DFT results

formula  symmetry  system  method  result
MoSiC2  P-4m2  -  PET-OMat-S (machine-learned potential)  volume 11.7 Å³ per atom
CaCl2-type calcium bromide  Pnnm  (001) facet, 4.3 Å thick  PBE+D3(BJ)  ionization potential 7.25 eV